mBJ predicts that K2PtAs2 (Pnma) has a calculated mBJ band gap indirectness (E_dir − E_g) of 0.07 eV.

r²SCAN gives Ti2Al5Si (P-4m2) a calculated energy band gap of 0.0 eV.